Computed values

[PBEsol] Fe4CoPt2Ni (P4mm), (110) surface, 5.7 Å film: mean density of states in a window of roughly ±0.2 eV centred on E_F = 0.878 states/eV per atom, maximum local spin moment = 3.173 μ_B
[MACE-MPA-0 (machine-learned potential)] KAgF6 (R-3m), Cd dopant on an Ag site (CdAg), site fraction 1/4: ΔE_sub = -0.47 eV
[PBEsol] Ti6BP2 (P-62m), neutral P vacancy defect (VP), vs. pure elements, 27 atoms/cell: E_f = 5.09 eV
[PBEsol] Zr6Fe3Al8Ni (C2), closely spaced impurity pair (remark: not the ground state; doubtful: the cells may be in different spin or electronic states, so their differences needn't come from the stated change): total magnetic moment per cell = 0.001 μ_B, maximum local spin moment = 0.574 μ_B